r²SCAN predicts that orthorhombic ordered Mg₀.₅Zn₀.₅O (Pmmn, #59) has a calculated bandgap energy of 3.08 eV. In experiments on Mg0.5Zn0.5O (alloy), the band gap is 4.5 eV (film).

PBEsol gives trigonal Sn₆Cu₅Au (P3̄m1, #164) a ΔH_f of -0.10 eV/atom.

LAK predicts that a neutral Y-on-Pt antisite (site 1 of 3) in Y2Pt4GeSi3 (P-4m2) (30-atom cell) has a density of states within about 0.4 eV of the Fermi energy of 0.357 states/eV per atom.

PET-MAD-S 1.6 (machine-learned potential) predicts that tetragonal ordered AlSb₀.₅P₀.₅ (P4̄m2, #115) has a Debye temperature from elastic constants of 361.7 K.

HSE06 predicts that a monoclinic PdPtTeSe₃(010) slab (Pc, #7) (slab thickness = 18.0 Å) (remark: doubtful: it includes the strain energy of another functional's geometry) has a surface energy γ of 0.81 J/m2.

r²SCAN gives a substitutional Ba impurity at the Sr site (BaSr) in tetragonal ordered Sr₀.₅Ca₀.₅Bi₃ (P4/mmm, #123) (1-in-4 replacement) a substitution energy of -0.24 eV.

PBEsol predicts that the neutral Mg vacancy (VMg) in tetragonal PdPt₄MgSb (P4/mmm, #123) (28 atoms per supercell) has a density of states within about 0.4 eV of the Fermi energy of 0.570 states/eV per atom.

PBEsol predicts that tetragonal Mg₄CsPAs₂ (P4/mmm, #123) has a lattice parameter a of 4.412 angstrom and a c-axis lattice parameter of 10.54 angstrom.

PBEsol+DMFT gives a substitutional Pd impurity at the Co site (PdCo) in tetragonal dicobalt boride (Co₂B) (I4/mcm, #140) (1-in-16 replacement) a largest persistent d-electron local moment in the paramagnet of 0.538 μB and a max. d-shell μ_inst of 1.516 μB.

RS-DDH gives the neutral At vacancy (VAt) in cubic francium astatide (FrAt) (Pm3̄m, #221) (32 atoms per supercell) (remark: doubtful: the k-mesh, or the interpolation on it, may be too coarse) a calculated largest E_g near the Fermi energy of 3.010 eV.

PBEsol predicts that a substitutional C impurity at the O site (C_O) in cubic VMg₂O₄ (Fd3̄m, #227) (1-in-16 replacement) has a lattice parameter a of 8.349 angstrom, a mean dopant–nearest-neighbour distance of 1.695 angstrom and a relative change in volume per atom of 0.788 %.

r2SCAN+SOC gives the neutral Te vacancy (VTe) (next to 4 Zn) in trigonal Zn₂MgSe₂Te (P3m1, #156) (48-atom cell, chemical potentials of the pure elements) (remark: doubtful: it includes the strain energy of another functional's geometry) an energy of formation of 3.20 eV.

PBEsol+DMFT predicts that tetragonal Al₉CuAgTi (P4mm, #99) has a largest persistent d-electron local moment in the paramagnet of 0.140 μB and a max. d-shell μ_inst of 1.675 μB.

HSE06 gives a tetragonal BiMgBaH(100) slab (P4/nmm, #129) (slab thickness = 9.4 Å) a conduction band minimum below the vacuum level of 2.01 eV.

r2SCAN+D3(BJ) predicts that orthorhombic MoNbS₂Se₂ (Imm2, #44) has a lattice parameter a of 3.316 angstrom, a unit cell dimension b of 25.22 angstrom and a c-axis lattice parameter of 5.744 angstrom.

BLYP predicts that an orthorhombic CdBa₂P₂(110) slab (Cmc2₁, #36) (slab thickness = 12.9 Å) has a VBM depth below vacuum of 1.72 eV.

WC gives a monoclinic WTiSi₄(001) slab (C2/m, #12) (slab thickness = 14.1 Å) a density of states within about 0.2 eV of the Fermi energy of 0.502 states/eV per atom.

PBEsol gives tetragonal TiAg₂MgSe₄ (I4̄, #82) a directionally averaged hole effective mass (harmonic mean) of 0.892 m0, a Hill-averaged shear modulus G_H of 9.76 GPa, an aggregate Young's modulus Y (VRH) of 27.65 GPa, a C11 of 66.51 GPa and a C12 of 50.23 GPa.

PET-OMat-S (machine-learned potential) gives tetragonal MoTaO₄ (I4₁md, #109) (remark: doubtful: it relaxed to a cell whose proportions differ from the given one's by over 8%) a minimum optical phonon frequency ω_min at the Γ point (imaginary modes negative) of 103.9 1/cm.

HSE06 predicts that an orthorhombic Zn₂CdMg₂Se₅(100) slab (Imm2, #44) (slab thickness = 6.2 Å) has a VBM depth below vacuum of 6.38 eV.

vdW-DF-cx predicts that a neutral H interstitial (Hᵢ) in orthorhombic Co₄ZrHf₂Si₄ (Immm, #71) (33 atoms per supercell) has a density of states within about 0.4 eV of the Fermi energy of 0.636 states/eV per atom.

r²SCAN gives a substitutional Ru atom (RuAg) in metallic silver (Ag) (1-in-27 replacement) (remark: doubtful) a substitution energy of 1.92 eV.

r2SCAN-L predicts that the neutral Sn vacancy (VSn) in hexagonal SnRhHf (P6̄2c, #190) (36-atom cell, chemical potentials of the pure elements) (remark: doubtful: it includes the strain energy of another functional's geometry) has an energy of formation of 2.38 eV.

r2SCAN+rVV10+SOC gives a substitutional Mo impurity at the W site (MoW) in tetragonal WCo₂Si₂ (I4/mmm, #139) (1-in-5 replacement) (remark: doubtful: it includes the strain energy of another functional's geometry) a substitution energy of -0.72 eV.